Simulation summary

GGA-PBE gives Cu4KAsS4 [P2_1] a calculated Eg^dir of 1.28 eV.
HSE06 hybrid DFT gives CoCsO2 [I-42d] a calculated Eg^dir of 2.89 eV and a ρ of 5.15 g/cm³.
HSE06 hybrid DFT predicts that TaAg2NaS4 [P-42m] has a calculated Eg^dir of 3.03 eV.
r2SCAN+U+rVV10 predicts that CoSr2O2Br2 [I4/mmm] has a calculated Eg^dir of 2.99 eV.
HSE06 hybrid DFT gives BiTeF [R-3m] a calculated Eg^dir of 1.80 eV.
HSE06 hybrid DFT gives RbScHfO4 [P-1] a calculated Eg^dir of 5.84 eV, a ρ of 5.21 g/cm³ and a signed distance to the hull of all other phases (positive above) of -16 meV per atom.
r2SCAN meta-GGA predicts that SnS [P2_13] has a calculated Eg^dir of 1.99 eV. In the lab, SnS (α, orthorhombic) shows a smallest direct gap of 1.3 eV.
HSE06 hybrid DFT gives AlLiTe2 [Pna2_1] a calculated Eg^dir of 3.28 eV.
r2SCANh predicts that ZnLu2BaO5 [P4mm] has a calculated Eg^dir of 3.73 eV, a ρ of 8.25 g/cm³ and a signed distance to the hull of all other phases (positive above) of 100 meV per atom.
r2SCAN meta-GGA predicts that FeLu2Li2O5 [P2_1/m] has a calculated Eg^dir of 0.93 eV.
r2SCANh gives Ca2P3Cl [C2/c] a calculated Eg^dir of 2.26 eV, a ρ of 2.18 g/cm³ and a signed distance to the hull of all other phases (positive above) of 137 meV per atom.
r2SCAN meta-GGA gives K4Pb3O8 [R-3m] a calculated Eg^dir of 1.21 eV.
r2SCANh predicts that Sr2BiFeO6 [Fm-3m] has a calculated Eg^dir of 1.37 eV and a ρ of 6.76 g/cm³.
HSE06 hybrid DFT predicts that Lu3RbCs2O6 [Cmcm] has a calculated Eg^dir of 4.62 eV, a ρ of 7.78 g/cm³ and a signed distance to the hull of all other phases (positive above) of 10 meV per atom.
r2SCANh predicts that BeCaLi2N2 [P2_1/c] has a calculated Eg^dir of 2.56 eV and a ρ of 2.02 g/cm³.
r2SCAN meta-GGA gives Ba2AuP [Fd-3m] a calculated Eg^dir of 0.83 eV.
HSE06 hybrid DFT predicts that Li2Ba6Cd2S9 [P3m1] has a calculated Eg^dir of 1.65 eV.
GGA-PBE gives AlNaCs2As2 [Ibam] a calculated Eg^dir of 1.27 eV.
GGA-PBE gives K2PdAs2 [Cmcm] a calculated Eg^dir of 0.63 eV.
HSE06 hybrid DFT gives SnCs2SiTe4 [I-42m] a calculated Eg^dir of 1.84 eV.
HSE06 hybrid DFT gives Bi2ErO4Cl [P4/mmm] (remark: 4f levels left out) a calculated Eg^dir of 2.75 eV.
r2SCAN+U gives Mo2NaO4 [P-1] a calculated Eg^dir of 1.59 eV.
HSE06 hybrid DFT predicts that CaPtB2O6 [R-3] has a calculated Eg^dir of 4.29 eV.
HSE06 hybrid DFT predicts that AlGeSe [P6_3mc] has a calculated Eg^dir of 1.43 eV.